Calculated properties

Ru in P63/mmc, Mn-H pair (Mn on Ru's site and interstitial H), 96-site supercell, 4.48 Å apart, sharing 1 host neighbour, H beside 6 Ru
functional: r²SCAN
nearest H–Ru separation: 1.93 angstrom